* ScHf3C2S2 in P3m1, trigonal: PBEsol bulk modulus B 173 GPa
* VPbO2 in R-3m, rhombohedral: HSE06 density of states within about 0.2 eV of the Fermi energy 0.094 states/eV per atom, degree of spin polarisation around EF 22.97 %, largest on-site spin moment 1.699 μB
* MgRh2In in P4/mmm: r2SCAN average volume per atom 15.6 Å3/atom
* Zr4Te3Se in I4mm: r2SCAN average volume per atom 25.5 Å3/atom
* In2AlPAs2 in P3m1, trigonal: HSE06 theoretical smallest direct gap 1.294 eV
* Co6SiGe in Fm-3m: BLYP net magnetic moment μ 0.76 Bohr magnetons per atom
* Ti4WV3C4 in R3m, rhombohedral: PBEsol lowest q = 0 optical phonon frequency ν_opt (minus sign if imaginary) 143.8 1/cm
* NiSnO3 in R-3, rhombohedral: PBEsol average volume per atom 11.0 Å3/atom
* Sr3GeO5 in P-43m, cubic, same cell size and shape as Ba3GeO5: r2SCAN+D3(BJ)-ATM theoretical smallest direct gap 2.574 eV
* Ba2SrH3O3Br3 in R3, +2% uniaxial strain along [11-20], other dimensions held: DD-r2SCANH theoretical energy band gap 7.08 eV
* In3AlAs3Sb in Pmm2, orthorhombic: PBEsol lowest q = 0 optical phonon frequency ν_opt (minus sign if imaginary) 48.23 1/cm
* SiTe2 in Ibam, at 6 GPa: rVV10 average volume per atom 27.3 Å3/atom
* KLa2RuO6 in C2/m: LAK (remark: not the ground state) largest on-site spin moment 2.219 μB
* CuPt-ordered GaP0.5As0.5: TM theoretical smallest direct gap 1.322 eV; vs observed: GaP0.5As0.5 (alloy, F-43m): smallest direct gap 2.04 eV (polycrystal, 1e+17 carriers per cm³, 300 K, electroreflectance)
* V2MoO8 in Cmm2, orthorhombic, (001) biaxial strain, ε = +2%: r2SCAN lowest q = 0 optical phonon frequency ν_opt (minus sign if imaginary) -205.4 1/cm, mean high-frequency relative permittivity 6.071, static refractive index n(0) averaged over directions 2.464
* Al5P2As2Sb in R3m, rhombohedral: HISS theoretical smallest direct gap 1.896 eV, mh* (harmonic average over directions) 0.290 m_e